Computed values

tetragonal ordered V₃Al₀.₅Ga₀.₅ (P4̄m2) (-1% biaxial strain parallel to (001)) was studied in DFT (PBEsol), where its net spin moment equals 0.1 μB/atom. Within BLYP, tetragonal Lu₂IrCo (P4/mmm) is found to have a net spin moment of 0.1 μB/atom.